{"formula": "bare Si(111), with adatoms and rest atoms (2×2)", "case": "one impact of a neutral 50 eV Ar atom, 0° incidence, line of flight 1.28 Å from Si located 1.3 Å under the top and 1.35 Å from Si located 1.8 Å under the top, surface temperature 0 K", "xc": "PBEsol on r2SCAN geometries", "remark": "not checked against measurements; not converged with the k-mesh; one trajectory, not a mean", "net reaction energy of the Ar impact, relaxed slab with Ar and all ejecta at rest, against the untouched slab and free projectile [eV]": 10.80}